## rock-salt InN [Fm-3m]
WC results
density of states within about 0.2 eV of the Fermi level: 0.047 states/eV per atom

## rhombohedral TiScBr₆ [R-3], at the lattice parameters of TiGaBr₆
r2SCAN meta-GGA results
remark: doubtful: the run may have ended in a false, metastable or unconverged electronic or spin state
density of states within about 0.2 eV of the Fermi level: 0.591 states/eV per atom

## tetragonal NbW₆Al [P4/mmm], (001) plane strained biaxially by +2.4%, remaining dimensions unchanged
DFT (PBEsol) results
density of states within about 0.2 eV of the Fermi level: 0.786 states/eV per atom
energy relative to the unstrained cell: 31.40 meV/atom
mean in-plane stress, positive in tension: 12.86 GPa

## AgCd [Pm-3m], +2.25% biaxial strain in the (001) plane, other dimensions held
DFT (PBEsol) results
density of states within about 0.2 eV of the Fermi level: 0.262 states/eV per atom
mean Fermi velocity: 15.00 10⁵ m/s
energy relative to the unstrained cell: 10.34 meV/atom
mean in-plane stress, positive in tension: 3.977 GPa

## rhombohedral WMoSi₃C₅ [R3m]
MN15-L results
density of states within about 0.2 eV of the Fermi level: 0.298 states/eV per atom

## trigonal RuAl₄Ni₅ [P3m1]
DFT (PBEsol) results
density of states within about 0.2 eV of the Fermi level: 1.093 states/eV per atom
spin polarisation near the Fermi level: -39.95 %
largest spin moment on one atom: 0.654 μB

## tetragonal CaAu₂Sn₇ [I4/mmm], +2.25% strain along the [001] axis, no transverse cell relaxation
DFT (PBEsol) results
density of states within about 0.2 eV of the Fermi level: 0.487 states/eV per atom
uniaxial stress, positive in tension: 1.422 GPa

## hexagonal Fe₅Si [P-62m], (0001) biaxial strain, ε = +0.5%
OFR2 results
density of states within about 0.2 eV of the Fermi level: 1.121 states/eV per atom
spin polarisation near the Fermi level: 31.54 %
largest spin moment on one atom: 1.220 μB
energy relative to the unstrained cell: 0.870 meV/atom
mean in-plane stress, positive in tension: 2.797 GPa